{"formula": "orthorhombic Sr2NiCuAl4", "sg": "Amm2", "xc": "DFT (r2SCAN)", "nearest-neighbour Ni–Al distance [Å]": 2.45, "nearest-neighbour Cu–Al distance [Å]": 2.50, "nearest-neighbour Sr–Ni distance [Å]": 3.07, "nearest-neighbour Sr–Cu distance [Å]": 3.13}
{"formula": "monoclinic NaAg2NiF6", "sg": "P21/c", "xc": "r2SCAN+U", "nearest-neighbour Ni–F distance [Å]": 1.99, "nearest-neighbour Na–F distance [Å]": 2.21, "nearest-neighbour Ag–F distance [Å]": 2.24}
{"formula": "monoclinic CaMnTi(PO4)3", "sg": "Cc", "xc": "r2SCAN+U", "nearest-neighbour P–O distance [Å]": 1.50, "nearest-neighbour Mn–O distance [Å]": 1.86, "nearest-neighbour Ti–O distance [Å]": 1.88, "nearest-neighbour Ca–O distance [Å]": 2.31}
{"formula": "cubic HfRhPdIn", "sg": "F-43m", "xc": "DFT (r2SCAN)", "nearest-neighbour Hf–Pd distance [Å]": 2.81, "nearest-neighbour Rh–In distance [Å]": 2.81}
{"formula": "tetragonal La4AgGa3", "sg": "P4/mmm", "xc": "DFT (r2SCAN)", "nearest-neighbour La–Ga distance [Å]": 3.26, "nearest-neighbour La–Ag distance [Å]": 3.30}
{"formula": "orthorhombic K2CaZnBi2", "sg": "Ibam", "xc": "r2SCAN+rVV10", "nearest-neighbour Zn–Bi distance [Å]": 2.90, "nearest-neighbour Ca–Bi distance [Å]": 3.14, "nearest-neighbour K–Bi distance [Å]": 3.46}
{"formula": "monoclinic YScBr3", "sg": "C2/m", "xc": "r2SCAN+rVV10", "nearest-neighbour Sc–Br distance [Å]": 2.78, "nearest-neighbour Y–Br distance [Å]": 2.80}
{"formula": "rhombohedral CoNi", "sg": "R-3m", "xc": "DFT (r2SCAN)", "d_NN(Co–Co) [Å]": 2.45, "d_NN(Ni–Ni) [Å]": 2.46}